Calculated properties

- monoclinic Y2Cu2Ga (C2/c): r²SCAN unit-cell parameter a 9.427 Å, b 5.476 Å, length of lattice vector c 7.783 Å, density ρ 6.369 g/cm³, mean nearest-neighbour distance 2.671 Å, interaxial angle β in the conventional cell 103.5 deg
- Bi2Ge2O7 (C2/m), (110) surface, 17.0 Å film: HSE mean nearest-neighbour distance 1.823 Å, film thickness t from the outermost nuclear positions 15.84 Å, shortest interatomic distance 1.700 Å
- orthorhombic La2CoO4 (Cmce): r²SCAN unit-cell parameter a 5.400 Å, b 12.75 Å, length of lattice vector c 5.552 Å; vs measured: a = 3.896, c = 12.66 Å (distorted K2NiF4 type, pseudo-tetragonal cell, on the paper's own axes)
- ZrTiSn, slab model of the (001) surface, about 8 Å thick (on the ordered crystal's own axes), with Ga for the outermost Sn: WC calculated band gap 0.00 eV
- BaPd2Al5 (Immm), (010) surface, 14.6 Å film: BEEF-vdW average DOS within approximately ±0.2 eV of the Fermi level 0.389 states/eV per atom
- ZrTiO4 (Pmc21): revPBE0 (remark: doubtful: it includes the strain energy of another functional's geometry) energy relative to the composition-weighted average of TiO2 and ZrO2 in their Pnma forms 37.80 meV per atom
- Ti4As3 (I-43d), Ga substituting for As, 1 in 12: DFT-LDA (remark: doubtful: it includes the strain energy of another functional's geometry) energy of substitution 1.00 eV
- orthorhombic ordered Hg0.25Zn0.75Se0.25Te0.75 (Amm2), neutral missing zinc atom (v(Zn)) (next to 2 Se and 2 Te), 32-atom cell, from the pure elements: optPBE-vdW (remark: doubtful: it includes the strain energy of another functional's geometry) energy of formation 1.53 eV